1. tetragonal NaSr₂LaTi₄O₁₂ (No. 111), +1.6% biaxial strain in (001), no Poisson relaxation: r2SCAN+D3(BJ) energy difference ΔE with respect to the unstrained lattice 7.657 meV/atom, average in-plane stress (tensile positive) 6.377 GPa
2. monoclinic In₂NAs (No. 6): PBEsol density of states within about 0.4 eV of the Fermi energy 0.126 states/eV per atom